Computed values

Compound & Case & Method & Δd12 [%] \\
\hline
smooth, adsorbate-free (411)-oriented BCC Mo surface & (1×1) surface cell & r2SCAN & -12.1 \\